Computed values

Crystal & Symmetry & System & Method & Remark & Conduction-band effective mass [mₑ] \\
\hline
Mg$_{5}$ZnSe$_{3}$Te$_{3}$ & #156 & +0.75% (11$\bar{2}$0) biaxial strain & HLE17 & - & 0.23 \\
Cs2InH5 & P4/mmm & -1% uniaxial strain along [110] & PBEsol & - & 0.39 \\
HgZnO$_{2}$ & #166 & -0.8% (10$\bar{1}$0) biaxial strain & SCAN & doubtful: a label or description may not fit the structure that was computed & 0.37 \\
RbLiMoO$_{4}$ & #159 & ε$_{biax}$ = +1% in the (0001) plane, all other strains zero & PBEsol & doubtful & 4.55 \\
Ga$_{6}$AlPSb$_{6}$ & #44 & -1% (001) biaxial strain & HSE06 & - & 0.07 \\
monoclinic benzene (C$_{6}$H$_{6}$) & - & pressurized to 4 GPa & HSE06+D3 & - & 1.00 \\
ZrS$_{3}$ & #11 & strained +6.75% in shear between [001] and [010] & r2SCAN & - & 0.71 \\
KAsHf$_{2}$O$_{6}$ & #38 & pressurized to 3 GPa & r2SCAN & - & 1.22 \\
C$_{26}$H$_{8}$Br$_{2}$F$_{14}$N$_{2}$O$_{4}$ & #2 & - & LDA & - & 1.99 \\
tetragonal tungsten bronze K$_{2}$LaNb$_{5}$O$_{15}$ & #127 & - & HSE06 & - & 0.78 \\
C$_{7}$H$_{9}$NO$_{2}$S & #1 & - & HSE06+D3 & doubtful & 2.53 \\
Na$_{2}$SeS & #186 & -1.6% (10$\bar{1}$0) biaxial strain & HSE06 & - & 0.45 \\
cubic CaSiO$_{3}$ perovskite & - & -1.5% [001] uniaxial strain & PBEsol+D3 & - & 0.52 \\
LaAlP$_{2}$O$_{6}$ & #166 & pressurized to 10 GPa & r2SCAN & doubtful & 4.07 \\
Th$_{2}$ZrO$_{6}$ & #164 & - & PBEsol & - & 1.53 \\
C$_{2}$H$_{6}$Zn & #14 & - & r2SCAN+D3(BJ)-ATM+SOC & - & 1.09 \\